PBEsol on HSE06 geometries predicts that the complex formed by a B-for-Ga substitution and a Be-for-Ga substitution in wurtzite gallium mononitride (#186) (charge 0, spin 1/2, about Cs symmetry, nucleus: B with 4 N at 1.60 to 1.67 Å, part of the defect, 1.6 Å from the atom with the most spin) has a ¹¹B isotropic HFCC of -15.9 MHz, an A_dip(¹¹B) (A∥ = A_iso + 2A_dip) of 2.04 MHz, a nuclear quadrupole coupling constant of ¹¹B of 0.30 MHz and a Voronoi atomic spin population ρ of -0.006 electrons.